First-principles data

formula & space group & theory & result \\
\hline
Ti2WSi2Ge4 & C2 & r2SCAN & mean distance from Ge to its 10 nearest neighbours 2.719 Å; mean distance from Si to its 10 nearest neighbours 2.712 Å \\
Co$_6$Ni$_2$Si$_3$Ge & Pm & r2SCAN & mean distance from Ge to its 10 nearest neighbours 2.436 Å; mean distance from Si to its 10 nearest neighbours 2.404 Å \\
Ba$_2$SnGe$_5$ & Amm2 & LDA & mean distance from Ge to its 10 nearest neighbours 3.088 Å \\